DFT results

α-cristobalite SiO₂(101) at a hydroxyl coverage of 4.9 nm⁻² (one OH per silanol Si), reaction O-AlMe(OiPr)* + N2H4 → O-Al(OiPr)(NHNH2)* + CH4 (co-reactant's ligand exchange; following O-H* + AlMe2(OiPr) → O-AlMe(OiPr)* + CH4; the grafted Al is bonded to one O and one OH of the surface), in-plane supercell area of 1.63 nm²; rev-vdW-DF2//r2SCAN+rVV10 (remark: not checked against measurements; includes a rearrangement of the surface); reactant E_ad (negative for exothermic adsorption): -0.93 eV
clean Ge(111)-2×2 adatom surface, reaction Sb(CH3)3(g) → Sb(CH3)2* + CH3* (dissociative adsorption; Sb(CH3)2 goes to the Ge adatom and CH3 to the Ge rest atom) at an adatom and the nearest rest atom (bare Ge and bare Ge), A = 1.66 nm² per surface cell; HSE06-D3(BJ)//r2SCAN+rVV10 (remark: not checked against measurements); pre-reaction adsorption energy, negative when bound: -1.19 eV; reaction energy ΔE, separated reactants → product: -1.87 eV